Σ17(530) Cu GB (variant 2) with S_Cu at the site of large atomic volume / PET-MAD (a learned potential, grain ang: 18, relaxed ang: 13) / ΔE_seg per defect: -0.542 eV / grain boundary excess energy: 1.03 J m-2 / excess volume Vex: 0.817 Å